DFT results

At the PBE+D3(BJ) level, a neutral sulfur antisite on the molybdenum site in ordered W₀.₅Mo₀.₅SSe (space group P6̄m2, no. 187) (24 atoms/cell) (remark: doubtful: the moment doesn't fit the electron count, so bands are partly filled on this k-mesh) shows a net spin magnetisation per cell of 0.623 Bohr magnetons and a maximum local spin moment of 0.161 Bohr magnetons.
At the PBE level, an antimony dopant on a cadmium site in ordered Cd₀.₅Zn₀.₅Te (space group P4̄m2, no. 115) (substitution level 1/8) (remark: doubtful) shows a net spin magnetisation per cell of 0.250 Bohr magnetons and a maximum local spin moment of 0.068 Bohr magnetons.